First-principles data

When SiH2I2(ad) → SiHI2(ad) + H(ad) on Ni/Si-terminated NiSi(111) precovered with 7.8 × 10¹⁴ Ni atoms/cm² (periodic surface cell of 1.16 square nanometres) is calculated with harmonic transition-state theory on RPBE//rev-vdW-DF2 (remark: the surface itself rearranges; an adsorbate has partly split; an adsorbed state may be short-lived; it may split as it lands; the path may rise further; only an estimate, as no saddle converged; further bonds break past the saddle), the log10 of the forward rate constant in s⁻¹ (200 °C) is 9.5, the log10 of the forward rate constant in s⁻¹ (300 °C) is 10.1 and the log10 of the forward rate constant in s⁻¹ (400 °C) is 10.6. When an In atom (bonded to 6 O at 2.09 to 2.52 Å) in amorphous In-Ga-Zn oxide (In:Ga:Zn = 5:1:6) (defect-free, quenched sample 6) is calculated with HSE06 on r2SCAN geometries (remark: such values missed their lab check, which had only other elements; a learned potential made the glass), the quadrupole coupling C_Q of ¹¹⁵In is 253 MHz. When GaSb (F-43m) with Te replacing 3.12% of the Sb atoms (5.5×10²⁰ cm⁻³) (neutral dopants in a periodic supercell, lattice constants fixed at the undoped r2SCAN+rVV10 values, without SOC) is calculated with TASK on r2SCAN geometries (remark: not checked against measurements; the sampled k-points may miss some valleys), the Fermi level above the conduction band edge is 0.532 eV. We ran r2SCAN with half a core hole on an O atom (neighbours Zn at 1.95 Å (which has 4 O), In at 2.10 Å (5 O), In at 2.16 Å (6 O), In at 2.28 Å (6 O)) in amorphous In-Zn oxide (In:Zn = 2:1) (defect-free, quenched sample 3, 1 eV broadening, energy scale calibrated to ZnO's measured peak) (remark: not checked against measurements; a learned potential made the glass) and found that its peak cross-section of the O K-edge absorption (1st of 2 peaks) is 0.86 Mb and its peak cross-section of the O K-edge absorption (2nd of 2 peaks) is 1.14 Mb. We ran r²SCAN on an O atom (bonded to 2 In and 2 Zn; 2.70 Å from the defect) at interstitial H (charge -1; as H on metal; nearest metals In at 1.9 Å, In at 2.0 Å, In at 2.8 Å, Zn at 3.0 Å and In at 3.2 Å) in a-InZnO (In:Zn = 5:1) (remark: such values missed their lab check; a learned potential made the glass; usually not the lowest form at this charge; includes a lasting rearrangement of the glass) and found that its quadrupole coupling C_Q of ¹⁷O is -1.64 MHz and its field-gradient asymmetry η is 0.75. We ran r²SCAN on a Si dangling bond (backed by three Si, a model of the Pb1 centre) with Al in place of the Si near the interface of Si4O5N2 on Si(001) (located in Si, interface 2 at a distance of 1.1 Å) (remark: one site in one model; a metastable level in HSE06; the same calculation in HSE06 missed its lab check) and found that its transition level above valence band of Si (+2/+1) is 0.55 eV. We ran HISS on near-interface Si dangling bond (N3 backbonds) + SH, Si3N4 on polar GaN (a-Si3N4/GaN(000-1) N-face, interface 2, 5.1 Å into the a-Si3N4) (remark: one site in one model; the site was built around H, so may be tight; a lower structure may be missing; not checked against measurements) and found that its binding energy (positive if bound) relative to a free SH radical (charge 0 before and after) is 2.43 eV and its binding energy (positive if bound) relative to a free SH radical (Fermi level at the CBM of GaN) is 1.85 eV. We ran RPBE//r2SCAN+rVV10 on the etch step *RhF3 + *F → RhF4(g) (the Rh is an adatom, and takes F from the terrace) on Rh(111) with 1.0 F per nm² on its terrace (0.99 nm² cell) (remark: not checked against measurements; a higher saddle may lie on the way; its electronic state is in doubt; r2SCAN+rVV10's magnetism here may be an artefact; the open-shell product is less sure) and found that its overall barrier (largest rise from any state to a later one, desorption included) is 2.25 eV. When an O atom (bonded to 3 In; 2.78 Å from the defect) at an O vacancy holding one H (charge +1; as H on metal; the missing O was bonded to 3 In; nearest metals In at 2.1 Å, In at 2.2 Å, In at 2.9 Å, In at 3.7 Å and In at 3.7 Å) in amorphous 4:1:1 indium-gallium-zinc oxide is calculated with HSE06 on r2SCAN geometries (remark: such values missed their lab check; a learned potential made the glass), the quadrupole coupling C_Q of ¹⁷O is 4.87 MHz. When the F(O)–Y(Al) complex in corundum (aluminium oxide) (defect charge 0, electron spin 1/2, point symmetry ~C1) is calculated with HSE (remark: this charge is never the stable one), the net spin on all the Al atoms is 0.33 electrons, the net spin on all the F atoms is 0.11 electrons, the net spin on all the O atoms is 0.24 electrons and the net spin on all the Y atoms is 0.31 electrons. We ran PBEsol on r2SCAN geometries on antimony diffusion by exchange with a vacancy in OsAl [#221] (Os sublattice, paired with V_Os, rich limits at the elemental references or the onset of spontaneous vacancy formation, other compounds not considered) (remark: the same calculation in r2SCAN missed its lab check; an upper bound; diffusion in real samples may be far faster) and found that its activation energy of diffusion with equilibrium vacancies (Os-rich) is 4.34 eV and its activation energy of diffusion with equilibrium vacancies (Al-rich) is 3.63 eV. When an O atom (bonded to 1 In and 4 Zn; 3.12 Å from the defect) at an O vacancy with one H 3.8 Å away (charge -1; as H on metal; the missing O was bonded to 1 In, 1 Ga and 2 Zn; the metals nearest to the vacant site are Zn at 1.6 Å, In at 1.6 Å, Zn at 2.1 Å, Zn at 2.4 Å and Ga at 2.9 Å) in amorphous 1:1:4 indium-gallium-zinc oxide is calculated with LAK on r2SCAN geometries (remark: such values missed their lab check; a learned potential made the glass; it may ionize in a larger cell; metals trap two of the electrons, and in HSE06 such forms are almost never as stable as charge +1), the quadrupole coupling C_Q of ¹⁷O is -2.38 MHz.